We ran r²SCAN+rVV10 on Hf(MeCp)2Me(OMe) adsorbed on amorphous SiO2 with 4.1 Si-CH3 per nm² (coverage 0.69 × 10¹⁴ cm⁻², molecular state) (remark: one small patch, and a learned potential made the glass) and found that its deformation energy of the substrate is 0.05 eV, its adsorbate contribution to the deformation energy is 0.04 eV, its interaction energy of the deformed adsorbate and surface is -0.81 eV and its nonlocal dispersion contribution to the adsorption energy is -0.53 eV.

When HCl on GaN(0001) where each top Ga atom carries either OH (three in four) or H2O (one in four) (coverage 0.95 × 10¹⁴ cm⁻², molecular state) is calculated with r²SCAN+rVV10 (remark: the slab has an unscreened polarization field; the surface is metastable, as it has a lower form; at best metastable, as a reacted form is lower in r2SCAN+rVV10), the deformation energy of the substrate is 0.19 eV, the adsorbate contribution to the deformation energy is 0.15 eV, the interaction energy of the deformed adsorbate and surface is -0.81 eV, the nonlocal dispersion contribution to the adsorption energy is -0.12 eV, the change in vibrational zero-point energy (ZPE) due to adsorption is 0.05 eV and the highest harmonic ν̃ of the adsorbate is 1658 cm^-1.

When adsorption system of WF6 on hydroxylated In2O3(111) (bixbyite), 3.4 bridging OH nm^-2 (coverage 0.56 × 10¹⁴ cm⁻², molecular state) is calculated with r²SCAN+rVV10 (remark: at best metastable, as a reacted form is lower in r2SCAN+rVV10; a bond of the surface opens), the deformation energy of the substrate is 2.01 eV, the adsorbate contribution to the deformation energy is 3.75 eV, the interaction energy of the deformed adsorbate and surface is -7.84 eV and the nonlocal dispersion contribution to the adsorption energy is -0.45 eV.

We ran r²SCAN+rVV10 on CO adsorbed on bare C54-TiSi2(001) (coverage 0.64 per nm², intact) (remark: the thin slab distorts; the surface is metastable, as it has a lower form) and found that its deformation energy of the substrate is 0.33 eV, its adsorbate contribution to the deformation energy is 1.47 eV, its interaction energy of the deformed adsorbate and surface is -3.81 eV, its nonlocal dispersion contribution to the adsorption energy is -0.15 eV, its change in vibrational zero-point energy (ZPE) due to adsorption is 0.07 eV and its highest harmonic ν̃ of the adsorbate is 1179 cm^-1.

When H2O2 adsorbed on bare Si(100), with buckled dimers (p(2×2)) (coverage 0.85 per nm², intact) is calculated with r²SCAN+rVV10 (remark: at best metastable, as a reacted form is lower in r2SCAN+rVV10), the deformation energy of the substrate is 0.14 eV, the adsorbate contribution to the deformation energy is 0.07 eV, the interaction energy of the deformed adsorbate and surface is -1.26 eV, the nonlocal dispersion contribution to the adsorption energy is -0.13 eV, the change in vibrational zero-point energy (ZPE) due to adsorption is 0.04 eV and the highest harmonic ν̃ of the adsorbate is 3292 cm^-1.

We ran r²SCAN+rVV10 on Si2H6 on p(2×1)-O/W(110), 0.5 ML O in threefold hollows (coverage 0.88 × 10¹⁴ cm⁻², molecular state) (remark: at best metastable, as a reacted form is lower in r2SCAN+rVV10) and found that its deformation energy of the substrate is 0.11 eV, its adsorbate contribution to the deformation energy is 0.12 eV, its interaction energy of the deformed adsorbate and surface is -0.82 eV and its nonlocal dispersion contribution to the adsorption energy is -0.36 eV.

We ran r²SCAN+rVV10 on MoOCl4 adsorbed on bare monoclinic WO3(001) (coverage 0.92 per nm², intact) and found that its deformation energy of the substrate is 0.24 eV, its adsorbate contribution to the deformation energy is 0.36 eV, its interaction energy of the deformed adsorbate and surface is -1.81 eV, its nonlocal dispersion contribution to the adsorption energy is -0.51 eV, its change in vibrational zero-point energy (ZPE) due to adsorption is 0.02 eV and its highest harmonic ν̃ of the adsorbate is 1047 cm^-1.

When CoCp(CO)2 adsorbed on Ru(0001), with a full layer of H in fcc hollows (coverage 0.99 × 10¹⁴ cm⁻², molecular state) is calculated with r²SCAN+rVV10, the deformation energy of the substrate is 0.00 eV, the adsorbate contribution to the deformation energy is 0.01 eV, the interaction energy of the deformed adsorbate and surface is -0.65 eV and the nonlocal dispersion contribution to the adsorption energy is -0.50 eV.

When phenol adsorbed on hydroxylated monoclinic ZrO2(-111), with 4.5 bridging OH per nm² (coverage 0.75 × 10¹⁴ cm⁻², molecular state) is calculated with r²SCAN+rVV10 (remark: at best metastable, as a reacted form is lower in r2SCAN+rVV10; a bond of the surface opens), the deformation energy of the substrate is 0.34 eV, the adsorbate contribution to the deformation energy is 0.18 eV, the interaction energy of the deformed adsorbate and surface is -2.10 eV and the nonlocal dispersion contribution to the adsorption energy is -0.41 eV.

When WCl6 adsorbate on a hydroxylated TiO2(001) anatase surface with a terminal OH coverage of 4.7 per nm² (coverage 0.78 × 10¹⁴ cm⁻², molecular state) is calculated with r²SCAN+rVV10 (remark: the real surface's reconstruction is left out), the deformation energy of the substrate is 0.02 eV, the adsorbate contribution to the deformation energy is 0.02 eV, the interaction energy of the deformed adsorbate and surface is -0.60 eV and the nonlocal dispersion contribution to the adsorption energy is -0.40 eV.

We ran r²SCAN+rVV10 on SiCl2 adsorbed on bare TiN(100) (coverage 0.86 per nm², intact) and found that its deformation energy of the substrate is 0.49 eV, its adsorbate contribution to the deformation energy is 0.15 eV, its interaction energy of the deformed adsorbate and surface is -3.27 eV, its nonlocal dispersion contribution to the adsorption energy is -0.39 eV, its change in vibrational zero-point energy (ZPE) due to adsorption is 0.05 eV and its highest harmonic ν̃ of the adsorbate is 663 cm^-1.

We ran r²SCAN+rVV10 on SiH3(NMe2) adsorbed on bare Co(0001) (coverage 1.19 per nm², intact) (remark: partly dissociated, with a bond stretched by over 18%; at best metastable, as a reacted form is lower in r2SCAN+rVV10) and found that its deformation energy of the substrate is 0.15 eV, its adsorbate contribution to the deformation energy is 2.02 eV, its interaction energy of the deformed adsorbate and surface is -4.75 eV and its nonlocal dispersion contribution to the adsorption energy is -0.57 eV.

We ran r²SCAN+rVV10 on C2H6 on defective single-layer MoS2 (unsupported), with 1 in 16 S sites of the top S layer vacant (coverage 0.72 × 10¹⁴ cm⁻², molecular state) and found that its deformation energy of the substrate is 0.00 eV, its adsorbate contribution to the deformation energy is 0.00 eV, its interaction energy of the deformed adsorbate and surface is -0.24 eV and its nonlocal dispersion contribution to the adsorption energy is -0.17 eV.

We ran r²SCAN+rVV10 on adsorbed MoF6 on bare Mo(110) (coverage 0.89 × 10¹⁴ cm⁻², molecular state) (remark: at best metastable, as a reacted form is lower in r2SCAN+rVV10) and found that its deformation energy of the substrate is 0.20 eV, its adsorbate contribution to the deformation energy is 3.28 eV, its interaction energy of the deformed adsorbate and surface is -6.91 eV and its nonlocal dispersion contribution to the adsorption energy is -0.42 eV.

When di-sec-butylamine adsorbed on bare Cu(111) (coverage 0.67 × 10¹⁴ cm⁻², molecular state) is calculated with r²SCAN+rVV10, the deformation energy of the substrate is 0.14 eV, the adsorbate contribution to the deformation energy is 0.23 eV, the interaction energy of the deformed adsorbate and surface is -1.72 eV and the nonlocal dispersion contribution to the adsorption energy is -0.74 eV.

We ran r²SCAN+rVV10 on the AsH3 + chlorinated monoclinic HfO2(-111) system with 2.3 terminal and 6.9 bridging Cl per nm² (coverage 0.76 × 10¹⁴ cm⁻², molecular state) and found that its deformation energy of the substrate is 0.00 eV, its adsorbate contribution to the deformation energy is 0.00 eV, its interaction energy of the deformed adsorbate and surface is -0.22 eV, its nonlocal dispersion contribution to the adsorption energy is -0.14 eV, its change in vibrational zero-point energy (ZPE) due to adsorption is 0.03 eV and its highest harmonic ν̃ of the adsorbate is 2213 cm^-1.

We ran r²SCAN+rVV10 on thiophene adsorbed on bare NiAl(110) (coverage 1.08 × 10¹⁴ cm⁻², molecular state) and found that its deformation energy of the substrate is 0.61 eV, its adsorbate contribution to the deformation energy is 2.66 eV, its interaction energy of the deformed adsorbate and surface is -4.01 eV and its nonlocal dispersion contribution to the adsorption energy is -0.50 eV.

We ran r²SCAN+rVV10 on TiCl4 adsorbed on AlN(0001), with NH2 on three in four of the top Al atoms and NH3 on the rest (coverage 1.00 per nm², intact) (remark: the slab has an unscreened polarization field) and found that its deformation energy of the substrate is 0.01 eV, its adsorbate contribution to the deformation energy is 0.01 eV, its interaction energy of the deformed adsorbate and surface is -0.48 eV, its nonlocal dispersion contribution to the adsorption energy is -0.31 eV, its change in vibrational zero-point energy (ZPE) due to adsorption is 0.01 eV and its highest harmonic ν̃ of the adsorbate is 498 cm^-1.

We ran r²SCAN+rVV10 on AlMe2Cl adsorbed on chlorinated α-Al2O3(0001), with 5.1 terminal Cl and 5.1 bridging OH per nm² (coverage 0.73 per nm², intact) and found that its deformation energy of the substrate is 1.36 eV, its adsorbate contribution to the deformation energy is 0.57 eV, its interaction energy of the deformed adsorbate and surface is -2.73 eV and its nonlocal dispersion contribution to the adsorption energy is -0.37 eV.

When SiCl4 adsorbed on bare ZrN(100) (coverage 0.73 per nm², intact) is calculated with r²SCAN+rVV10 (remark: partly dissociated, with a bond stretched by over 18%; at best metastable, as a reacted form is lower in r2SCAN+rVV10), the deformation energy of the substrate is 0.56 eV, the adsorbate contribution to the deformation energy is 5.65 eV, the interaction energy of the deformed adsorbate and surface is -9.74 eV, the nonlocal dispersion contribution to the adsorption energy is -0.49 eV, the change in vibrational zero-point energy (ZPE) due to adsorption is -0.04 eV and the highest harmonic ν̃ of the adsorbate is 505 cm^-1.

We ran r²SCAN+rVV10 on Ti(OMe)4 adsorbed on β-Si3N4(0001) with 6.0 NH2 and 6.0 NH per nm² (coverage 0.67 × 10¹⁴ cm⁻², molecular state) and found that its deformation energy of the substrate is 0.33 eV, its adsorbate contribution to the deformation energy is 0.54 eV, its interaction energy of the deformed adsorbate and surface is -1.87 eV and its nonlocal dispersion contribution to the adsorption energy is -0.46 eV.

We ran r²SCAN+rVV10 on AlMe2Cl adsorbed on bare rutile SnO2(110) (coverage 0.78 × 10¹⁴ cm⁻², molecular state) (remark: at best metastable, as a reacted form is lower in r2SCAN+rVV10) and found that its deformation energy of the substrate is 0.60 eV, its adsorbate contribution to the deformation energy is 1.18 eV, its interaction energy of the deformed adsorbate and surface is -4.75 eV and its nonlocal dispersion contribution to the adsorption energy is -0.40 eV.

When atomic O adsorbed on bare GaAs(110) (coverage 0.74 per nm²) is calculated with r²SCAN+rVV10 (remark: a bond of the surface opens), the deformation energy of the substrate is 0.98 eV, the interaction energy of the deformed adsorbate and surface is -5.36 eV, the nonlocal dispersion contribution to the adsorption energy is -0.07 eV, the change in vibrational zero-point energy (ZPE) due to adsorption is 0.08 eV and the highest harmonic ν̃ of the adsorbate is 722 cm^-1.

When the SiCl2/CoSi2(111) adsorption system, bare substrate with Si-Co-Si trilayer termination (coverage 0.91 × 10¹⁴ cm⁻², molecular state) is calculated with r²SCAN+rVV10, the deformation energy of the substrate is 0.16 eV, the adsorbate contribution to the deformation energy is 0.01 eV, the interaction energy of the deformed adsorbate and surface is -3.07 eV, the nonlocal dispersion contribution to the adsorption energy is -0.32 eV, the change in vibrational zero-point energy (ZPE) due to adsorption is 0.05 eV and the highest harmonic ν̃ of the adsorbate is 563 cm^-1.